| compound | space group | system | theory | remark | result |
|---|---|---|---|---|---|
| Rb4Li2BiSb | Amm2 | - | rev-vdW-DF2 | - | volume 41.2 Å³ per atom |
| YbPtSb | F-43m | - | PET-OMat-S (machine-learned potential) | - | volume 23.4 Å³ per atom |
| Ba2Sc2Ag2SeS5 | Cm | - | TM | - | computed smallest direct gap 0.717 eV |
| IrPt4 | I4/m | - | HSE06 hybrid DFT | - | bulk modulus 300 GPa |
| BaMg2As2 | I4/mmm | - | PET-MAD-S 1.6 (machine-learned potential) | - | mean lattice thermal conductivity at 300 K 2.922 W/(m K); lattice thermal conductivity across the c axis at 300 K 3.687 W/(m K); lattice thermal conductivity along the c axis at 300 K 1.393 W/(m K); mean lattice thermal conductivity at 300 K with a single isotope of each element 3.074 W/(m K) |
| Sc2RuIn | P4/mmm | - | GGA-PBEsol | - | density of states within about 0.2 eV of the Fermi level 0.362 states/eV per atom |
| MgZnS2 | Cm | - | r2SCAN meta-GGA | - | mean electronic relative permittivity 4.520; long-wavelength refractive index (mean over directions) 2.126 |
| YAuS2 | P2/m | - | GGA-PBEsol | - | highest zone-centre vibration of the computed cell 338.6 cm⁻¹ |
| IrPdZnGa | F-43m | - | WC | - | density of states within about 0.2 eV of the Fermi level 0.394 states/eV per atom; mean Fermi velocity 6.085 10⁵ m/s |
| zircon scandium orthovanadate | - | at 6 GPa | HISS | - | lowest optical phonon at the zone centre (negative if imaginary) 92.73 cm⁻¹ |
| Cd4S2SeTe | P4mm | - | LAK | - | volume 25.0 Å³ per atom |
| Mn3Pd2 | P4/mmm | - | PET-OMat-S (machine-learned potential) | not the ground state | lowest optical phonon at the zone centre (negative if imaginary) 54.84 cm⁻¹ |
| HfB (hafnium monoboride) | Cmcm | - | r2SCAN meta-GGA | - | bulk modulus 207 GPa |
| Cs3PS3 | R3m | - | MACE-MPA-0 (machine-learned potential) | without LO-TO splitting | highest zone-center phonon 435 cm⁻¹ |
| BaTaNbF6 | P312 | - | HISS+SOC | - | computed band gap 0.37 eV |
| Ti2SiGe | P2/m | - | r2SCAN meta-GGA | - | volume 15.2 Å³ per atom |